Calculations on the (001) surface of InGaAlN3 (P21) (9.8 Å film) with r2SCAN yield an E<sub>vac</sub> − E<sub>VBM</sub> of 6.34 eV.

With PBE+D3(BJ), we obtain for a two-dimensional crystal of SnSSe (Cm, monoclinic) (2 monolayers) (remark: doubtful) an E<sub>vac</sub> − E<sub>VBM</sub> of 6.11 eV.

With HSE06, we obtain for the (010) surface of Na2S (Pnma) (6.5 Å film) an E<sub>vac</sub> − E<sub>VBM</sub> of 4.76 eV.

Calculations on ordered Zr<sub>0.5</sub>Hf<sub>0.5</sub>O<sub>2</sub> (100) (I-4m2, tetragonal) (6.0 Å thick) with HSE06@PBE yield an E<sub>vac</sub> − E<sub>VBM</sub> of 7.69 eV.